Computed values

Q: What does r2SCAN+rVV10 give for Sc₅Te₆ [No. 12]?
A: The states at the Fermi level is 0.58 per eV per atom.

Q: What does r2SCAN give for Fe2C [P-31m]?
A: The states at the Fermi level is 0.57 per eV per atom.

Q: What does r2SCAN give for CaZn [Cmcm]?
A: The states at the Fermi level is 0.75 per eV per atom.

Q: What does r2SCAN give for ZnCo₅Sc₁₂ [No. 71]?
A: The states at the Fermi level is 0.81 per eV per atom.